Within binary-encounter-Bethe (BEB) theory on Hartree-Fock orbitals with an ωB97M-V threshold, gaseous TaF3Cl2 (name: dichlorotrifluorotantalum) (remark: not checked against measurements; Hartree-Fock's electronic state may differ from DFT's) is found to have a total electron-impact ionization cross section at 15 eV of 0.476 Å², a total electron-impact ionization cross section at 20 eV of 2.40 Å², a total electron-impact ionization cross section at 30 eV of 6.18 Å², a total electron-impact ionization cross section at 50 eV of 9.82 Å², a total electron-impact ionization cross section at 70 eV of 11.1 Å² and a total electron-impact ionization cross section at 100 eV of 11.4 Å².